DFT results

Calculations on gaseous SiH2(NH2)2 (name: diaminosilane) with B2GP-PLYP-D3(BJ)//ωB97X-D3(BJ) (remark: not checked against measurements) yield a vertical ionisation energy (VIE) of 9.62 eV and an IP_ad of 8.97 eV. Calculations on a Pd_i center in cubic titanium nitride (TiN) [Fm-3m] with PBEsol on r2SCAN geometries (remark: not checked against measurements) yield an impurity formation energy of Pd with μ_Pd = E_bulk(Pd) of 10.26 eV. With binary-encounter-Bethe (BEB) theory on Hartree-Fock orbitals with an ωB97M-V threshold, we obtain for gaseous MoCl2(CO)2 (name: dicarbonyldichloromolybdenum) (remark: not checked against measurements; Hartree-Fock's electronic state may differ from DFT's) a maximum total electron ionization cross section σ_max of 15.4 Å² and an electron ionization (EI) cross-section peak energy of 80 eV. With HSE06 (partly with r2SCAN force constants) + T-matrix and Boltzmann transport, we obtain for a Cu_C center in cubic diamond (carbon) (neutral charge state, spin moment 3 μB, defect density 1×10²⁰ cm⁻³) (remark: the same calculation in r2SCAN missed its lab check; leaves out scattering by the defect's spin or reorientation; from a small supercell, whose images affect the defect strongly) an average phonon-defect relaxation rate 1/τ at 4 THz, mass mismatch only of 0.96 ns⁻¹, an average phonon-defect relaxation rate 1/τ at 6 THz, mass mismatch only of 7.6 ns⁻¹, an average phonon-defect relaxation rate 1/τ at 8 THz, mass mismatch only of 54 ns⁻¹, an average phonon-defect relaxation rate 1/τ at 12 THz, mass mismatch only of 340 ns⁻¹, an average phonon-defect relaxation rate 1/τ at 16 THz, mass mismatch only of 85 ns⁻¹ and an average phonon-defect relaxation rate 1/τ at 24 THz, mass mismatch only of 74 ns⁻¹. Calculations on MoCl5 adsorbed on a full inhibitor layer of bis(dimethylamino)dimethylsilane (bound by SiMe2(NMe2)2 + H* → SiC4H12N* + C2H7N; 1.8 per nm²), less one molecule per cell, on a-Al2O3 with an OH site density of 7.2 sites/nm² (surface cell area 1.11 nm²) with HSE06-D3(BJ)//r2SCAN+rVV10 (remark: not checked against measurements; one patch of a glass that a learned potential made; the slab has a lower form) yield a molecular E_ads, negative for exothermic adsorption of -1.79 eV. With binary-encounter-Bethe (BEB) theory on Hartree-Fock orbitals with an ωB97M-V threshold, we obtain for gaseous RhH(chd) (name: (1,3-cyclohexadiene)hydridorhodium) (remark: not checked against measurements; Hartree-Fock's electronic state may differ from DFT's) a maximum total electron ionization cross section σ_max of 20.4 Å² and an electron ionization (EI) cross-section peak energy of 74 eV. With r2SCAN+rVV10 + harmonic transition-state theory on rescaled rev-vdW-DF2 geometries and vibrations, we obtain for outward diffusion of H at the Al-terminated Al3Ta(110) surface (the most weakly bound atom of an adsorbed layer of 10.0 H atoms/nm² (7 per cell), with the others left on the surface, from its most stable site up to 2.15 Å deep to that on the surface, no tunneling) (remark: not checked against measurements) a log₁₀ rate constant (s⁻¹) at 200 °C of 10.3, a log₁₀ rate constant (s⁻¹) at 300 °C of 10.8 and a log₁₀ rate constant (s⁻¹) at 400 °C of 11.1. Calculations on S on O's site next to a vacancy of O in α-quartz SiO2 [P3221] (net spin 1 μB at charge +1 and 0 μB at charge 0, in a metastable form at charge +1) with HISS (remark: one charge is never the lowest (negative U); such values missed their lab check) yield an emission linewidth at 0 K for electron capture by the +1 charge state of 0.65 eV and a 0 K emission peak width (FWHM) for capture of a VBM hole by the 0 charge state of 0.64 eV.